Computed values

When Ni1 Rh1 (space group P4/mmm, No. 123) is calculated with PET-OMAD-S (machine-learned potential), the volume is 12.0 Å³ per atom. When Ag2 Au1 Ca3 Pt3 Sr3 (space group C2, No. 5) (-1.2% isotropic strain within the (100) plane) is calculated with DFT-r2SCAN, the calculated band gap is 0.00 eV. We ran DFT (LDA) on BiN2F5 (space group Immm) (remark: doubtful: it relaxed to a cell whose proportions differ from the given one's by over 8%) and found that its volume is 15.2 Å³ per atom. We ran rev-vdW-DF2 on S2 Zr1 (space group R-3m, No. 166) and found that its volume is 22.8 Å³ per atom.